TiTaSi4 in F222, orthorhombic | optB86b-vdW | ΔE_f -0.51 eV atom⁻¹
Cd4HgSe5 in I-4m2, tetragonal | WC (remark: doubtful: it includes the strain energy of another functional's geometry) | ΔE_f -0.49 eV atom⁻¹
H2TaNbS6 in R3, rhombohedral | DFT-PBE (remark: doubtful: it includes the strain energy of another functional's geometry) | ΔE_f -0.44 eV atom⁻¹
HfSnO4 in P21/m | DFT-PBEsol | ΔE_f -2.65 eV atom⁻¹
Au2Ag in P63/mmc, hexagonal | optB88-vdW (remark: doubtful: it includes the strain energy of another functional's geometry) | ΔE_f 0.05 eV atom⁻¹
Ru2CoNiSi8 in R3m, rhombohedral | DFT-PBE | ΔE_f -0.35 eV atom⁻¹
HfCu in Cm, monoclinic | PW91 (remark: doubtful: it includes the strain energy of another functional's geometry) | ΔE_f -0.12 eV atom⁻¹
MnNi3 in P-6m2 | SevenNet-0 (machine-learned potential) | ΔE_f 0.05 eV atom⁻¹
Sn2WTeS8 in Pmm2 | DFT-PBEsol (remark: doubtful: the cells may differ in a second way, such as a distortion that only some of them made, so their differences needn't come from the stated change) | ΔE_f -0.13 eV atom⁻¹
Ge9Si in R3m, rhombohedral | PET-OMat-S (machine-learned potential) | ΔE_f 0.01 eV atom⁻¹
CuV2O4 in P-1 | PBE+U | ΔE_f -2.08 eV atom⁻¹
InGaMgO4 in R3m, rhombohedral | DFT-PBEsol | ΔE_f -2.11 eV atom⁻¹
ZrZn in Pm-3m | PET-OMat-S (machine-learned potential) | ΔE_f -0.29 eV atom⁻¹
AuGaSTe in R3m | DFT-PBE | ΔE_f -0.23 eV atom⁻¹
Li4Tl3GaSe8 in R3m, rhombohedral | PET-OMAD-S (machine-learned potential) | ΔE_f -0.60 eV atom⁻¹
SnGeTe2 in P4/nmm, tetragonal | DFT-r2SCAN (remark: doubtful: it includes the strain energy of another functional's geometry) | ΔE_f 0.13 eV atom⁻¹
Ag2PdSn in Pmm2 | MACE-MPA-0 (machine-learned potential) | ΔE_f -0.18 eV atom⁻¹
NiCu9 in P-6m2, hexagonal | DFT-PBEsol | ΔE_f 0.01 eV atom⁻¹
RuCo2NiSi8 in P2/m | DFT-r2SCAN (remark: doubtful: it includes the strain energy of another functional's geometry) | ΔE_f -0.37 eV atom⁻¹
Ga4N3P in Imm2, orthorhombic | PBEsol+D3(BJ) (remark: doubtful: it includes the strain energy of another functional's geometry) | ΔE_f -0.05 eV atom⁻¹
B2NP in P-4m2 | DFT-PBE | ΔE_f -0.29 eV atom⁻¹
AlBP2 in P-6m2, hexagonal | PET-OMAD-S (machine-learned potential) (remark: doubtful: it includes the strain energy of another functional's geometry) | ΔE_f 0.52 eV atom⁻¹
ZrTi3Si2Ge2 in Pmmm, orthorhombic | PET-MAD-S 1.6 (machine-learned potential) | ΔE_f -0.50 eV atom⁻¹
TiNb4VN6 in Pmm2, orthorhombic | DFT-PBEsol | ΔE_f -1.32 eV atom⁻¹